| crystal | space group | method | result |
|---|---|---|---|
| orthorhombic lanthanum tin oxide La3SnO | Imm2, orthorhombic | HSE06 hybrid DFT | density of states within about 0.2 eV of the Fermi level 0.683 states/eV per atom |
| orthorhombic calcium vanadium oxide CaVO3 | Cmcm, orthorhombic | HSE06 hybrid DFT | calculated band gap 3.8 eV |